First-principles data

We ran SevenNet-0 (machine-learned potential) on rhombohedral Mg₂HfSnO₆ (R3, No. 146) and found that its heat of formation is -2.7 eV per atom.
We ran PET-MAD-S 1.6 (machine-learned potential) on orthorhombic HfZr₃Si₄ (Pmm2, No. 25) and found that its heat of formation is -0.5 eV per atom.
When tetragonal HfZrC₂ (P4/mmm, No. 123) is calculated with PET-MAD-S 1.6 (machine-learned potential), the heat of formation is -1.1 eV per atom.
We ran SevenNet-l3i5 (machine-learned potential) on trigonal MgCdZnO₃ (P3m1, No. 156) and found that its heat of formation is -1.6 eV per atom.
When trigonal Pb₂Zn₂Se₂TeS (P3m1, No. 156) is calculated with optB88-vdW, the heat of formation is -0.5 eV per atom.
We ran PET-OMat-S (machine-learned potential) on CoPtSi2 (P4mm) and found that its heat of formation is -0.5 eV per atom.
We ran PBE on tetragonal La₂RuInO₆ (I4/m, No. 87) (remark: doubtful: it includes the strain energy of another functional's geometry) and found that its heat of formation is -2.2 eV per atom.
When orthorhombic YSc₅N₆ (Pmmm, No. 47) is calculated with PET-MAD-S 1.6 (machine-learned potential), the heat of formation is -2.2 eV per atom.
When L1₁-ordered CuPt is calculated with PET-MAD-S 1.6 (machine-learned potential), the heat of formation is -0.2 eV per atom.
We ran r2SCAN+rVV10 on Hf2ZrTiN4 (P2/m) (remark: doubtful: it includes the strain energy of another functional's geometry) and found that its heat of formation is -2.0 eV per atom.
We ran revTPSS on β-Y2Si2O7 (C2/m) (remark: doubtful: it includes the strain energy of another functional's geometry) and found that its heat of formation is -3.3 eV per atom.
When cubic BiSb (F-43m, No. 216) is calculated with AM05, the heat of formation is 0.3 eV per atom.
We ran WC on trigonal MgHg₅S₃Se₃ (P3m1, No. 156) (remark: doubtful: it includes the strain energy of another functional's geometry) and found that its heat of formation is -0.4 eV per atom.
When orthorhombic Au₃In₅Sn₃Sb (Amm2, No. 38) is calculated with MACE-MPA-0 (machine-learned potential), the heat of formation is -0.1 eV per atom.
When trigonal AgCuSn (P3m1, No. 156) is calculated with PBEsol, the heat of formation is 0.2 eV per atom.
When triclinic Cr₃Mn₃Ni₁₆Si₇ (P1, No. 1) is calculated with PBE, the heat of formation is -0.4 eV per atom.
When trigonal Nb₂Si₃C₃Sn₂ (P3m1, No. 156) is calculated with rev-vdW-DF2, the heat of formation is 0.4 eV per atom.
When cubic Ba₂PbHfO₆ (Fm-3m, No. 225) is calculated with PBE, the heat of formation is -2.5 eV per atom.
When orthorhombic Sr₂HfPbO₆ (Pmm2, No. 25) is calculated with PBEsol, the heat of formation is -2.6 eV per atom.
When trigonal Ge₂Al₂Te₅ (P-3m1, No. 164) is calculated with LDA, the heat of formation is -0.2 eV per atom.
We ran PET-OMAD-S+D3(BJ) (machine-learned potential) on TiSiC2 (P3m1) and found that its heat of formation is -0.1 eV per atom.
When TiCo6Pb3Si3 (P3m1) is calculated with r²SCAN (remark: doubtful: it includes the strain energy of another functional's geometry), the heat of formation is 0.2 eV per atom.
When hexagonal HgGa₅ (P-6m2, No. 187) is calculated with PBEsol, the heat of formation is 0.1 eV per atom.
When cubic LiPt₇ (Fm-3m, No. 225) is calculated with PBE (remark: doubtful: it includes the strain energy of another functional's geometry), the heat of formation is -0.2 eV per atom.